Compound & Symmetry & Functional & Result \\
\hline
La2CuAlS5 & Cmc21 & DFT-r2SCAN & rms displacement along one axis at 298 K (La) 0.086 Å; rms displacement along one axis at 298 K (Cu) 0.131 Å; rms displacement along one axis at 298 K (Al) 0.089 Å; rms displacement along one axis at 298 K (S) 0.090 Å \\
Sr2TeF2 & I4/mmm & DFT-r2SCAN & rms displacement along one axis at 298 K (Sr) 0.097 Å; rms displacement along one axis at 298 K (Te) 0.104 Å; rms displacement along one axis at 298 K (F) 0.105 Å \\
CaMg2(PO4)2 & P-3 & DFT-r2SCAN & rms displacement along one axis at 298 K (Ca) 0.093 Å; rms displacement along one axis at 298 K (Mg) 0.091 Å; rms displacement along one axis at 298 K (P) 0.082 Å; rms displacement along one axis at 298 K (O) 0.113 Å \\
K2Sm2IrO7 & R-3c & DFT-r2SCAN & rms displacement along one axis at 298 K (K) 0.112 Å; rms displacement along one axis at 298 K (Sm) 0.076 Å; rms displacement along one axis at 298 K (Ir) 0.065 Å; rms displacement along one axis at 298 K (O) 0.098 Å \\
MgNiFe4O8 (magnesium nickel iron oxide) & C2/m & r2SCAN+U & rms displacement along one axis at 298 K (Mg) 0.069 Å; rms displacement along one axis at 298 K (Ni) 0.064 Å; rms displacement along one axis at 298 K (Fe) 0.063 Å; rms displacement along one axis at 298 K (O) 0.070 Å \\
AgGa3As2Se2 & P-4m2 & DFT-r2SCAN & rms displacement along one axis at 298 K (Ag) 0.183 Å; rms displacement along one axis at 298 K (Ga) 0.099 Å; rms displacement along one axis at 298 K (As) 0.090 Å; rms displacement along one axis at 298 K (Se) 0.114 Å \\
Ag2MgSnTe4 (silver magnesium tin telluride) & I-4 & r2SCAN+rVV10 & rms displacement along one axis at 298 K (Ag) 0.193 Å; rms displacement along one axis at 298 K (Mg) 0.156 Å; rms displacement along one axis at 298 K (Sn) 0.129 Å; rms displacement along one axis at 298 K (Te) 0.145 Å \\
Zr5Si4 (zirconium silicide) & P41212 & DFT-r2SCAN & rms displacement along one axis at 298 K (Zr) 0.062 Å; rms displacement along one axis at 298 K (Si) 0.070 Å \\